First-principles data

[DFT (PBEsol)] geikielite (MgTiO3) [R-3]: highest phonon at Γ with LO-TO splitting = 794 cm⁻¹
[r2SCAN, harmonic] yttrium aluminum garnet (Y3Al5O12): highest phonon at Γ with LO-TO splitting = 868 cm⁻¹
[r2SCAN, harmonic] cubic CeO2: highest phonon at Γ with LO-TO splitting = 542 cm⁻¹; vs observed: zone-centre LO phonon = 597 cm⁻¹ (F1u mode)
[r2SCAN+D3] cubic ZrO2 [Fm-3m]: highest phonon at Γ with LO-TO splitting = 671 cm⁻¹, LO phonon at Γ = 671 cm⁻¹; vs observed: zone-centre LO phonon = 680 cm⁻¹ (fluorite)
[B3LYP] tetragonal BiOBr (remark: it relaxed far from the starting structure): highest phonon at Γ with LO-TO splitting = 519 cm⁻¹
[HSEsol] orthorhombic Al2W3O12: highest phonon at Γ with LO-TO splitting = 1092 cm⁻¹
[BEEF-vdW] Ti2InC (titanium indium carbide) [P6_3/mmc] (remark: the same as without the splitting, since it is a metal in BEEF-vdW): highest phonon at Γ with LO-TO splitting = 619 cm⁻¹
[SCAN] rock-salt LaS [Fm-3m] (remark: the same as without the splitting, since it is a metal in SCAN): highest phonon at Γ with LO-TO splitting = 257 cm⁻¹
[r2SCAN+D4] CoTiO3 (cobalt titanium oxide) [R-3] (remark: with HSE06's ε∞): highest phonon at Γ with LO-TO splitting = 781 cm⁻¹
[rVV10] orthorhombic PdSe2 (remark: the same as without the splitting, since it is a metal in rVV10): highest phonon at Γ with LO-TO splitting = 235 cm⁻¹
[RPBE] rock-salt CaSe: highest phonon at Γ with LO-TO splitting = 245 cm⁻¹, LO phonon at Γ = 245 cm⁻¹; vs observed: zone-centre LO phonon = 220 cm⁻¹
[BLYP] β-Ag2MoO4: highest phonon at Γ with LO-TO splitting = 816 cm⁻¹
[PBE+D3] cryolite-type K3YF6 [P2_1/c]: highest phonon at Γ with LO-TO splitting = 455 cm⁻¹
[vdW-DF2] hcp Mg [P6_3/mmc] (remark: the same as without the splitting, since it has no polar mode): highest phonon at Γ with LO-TO splitting = 232 cm⁻¹
[r2SCAN+rVV10] HoPO4 [I41/amd]: highest phonon at Γ with LO-TO splitting = 1194 cm⁻¹
[r2SCAN, harmonic] NdVO4 (neodymium vanadium oxide) [I4_1/amd]: highest phonon at Γ with LO-TO splitting = 955 cm⁻¹
[PBEsol, harmonic, on the crystal relaxed again in that] stibnite Sb2S3 [Pnma]: highest phonon at Γ with LO-TO splitting = 324 cm⁻¹
[HSE06 hybrid DFT] Nb2CAs MAX phase [P63/mmc] (remark: the same as without the splitting, since it is a metal in HSE06): highest phonon at Γ with LO-TO splitting = 630 cm⁻¹
[PBE0] ZnCr2O4 [Fd-3m]: highest phonon at Γ with LO-TO splitting = 723 cm⁻¹
[r2SCAN0] cubic BaZrO3 [Pm-3m]: highest phonon at Γ with LO-TO splitting = 712 cm⁻¹
[r2SCAN+U, harmonic] ZnCo2O4 (zinc cobalt oxide) [Fd-3m]: highest phonon at Γ with LO-TO splitting = 730 cm⁻¹
[r2SCANh] B1 SrSe: highest phonon at Γ with LO-TO splitting = 204 cm⁻¹, LO phonon at Γ = 204 cm⁻¹; vs observed: zone-centre LO phonon = 201 cm⁻¹
[revPBE] rutile MnF2 [P42/mnm]: highest phonon at Γ with LO-TO splitting = 433 cm⁻¹
[r2SCAN+rVV10] xenotime YPO4 [I41/amd]: highest phonon at Γ with LO-TO splitting = 1189 cm⁻¹